Computed values

CsKCAs2 [C2/m], 2 + 2 superlattice; r²SCAN+D3(BJ); volume per atom: 35 Å³ per atom